{"compound": "am-InGaZnO4", "system": "O atom (bonded to 1 In and 2 Ga at 1.84 to 2.21 Å), quenched, defect-free, sample ID 8", "method": "HSE06 on r²SCAN geometries", "remark": "such values missed their lab check; a learned potential made the glass", "¹⁷O QCC (C_Q) [MHz]": 6.49}